Q: What does HSE06 give for the B(Al)-B(Al) complex in AlN (charge -1, spin 1/2, about C1 symmetry, nucleus: Al with 4 N at 1.89 to 1.92 Å, 3.1 Å from the atom with the most spin) (remark: this charge is never the stable one; the isotropic part lacks core polarization)?
A: The isotropic ²⁷Al hyperfine coupling a is 24.6 MHz and the axial ²⁷Al hyperfine coupling b (A∥ = a + 2b) is 1.58 MHz.

Task: estimate the r2SCAN on HSE06 geometries result for the Mg(Al)-Hᵢ complex in theta-Al₂O₃ (charge -1, spin 1/2, on the Al site with 6 O at a mean 1.93 Å, about C1 symmetry, nucleus: Al with 4 O at 1.77 to 1.79 Å and 1 H at 1.99 Å, 1.99 Å from the atom with the most spin) (remark: this charge is never the stable one; the isotropic part lacks core polarization).
Answer: isotropic ²⁷Al hyperfine coupling a 19.8 MHz and axial ²⁷Al hyperfine coupling b (A∥ = a + 2b) 8.25 MHz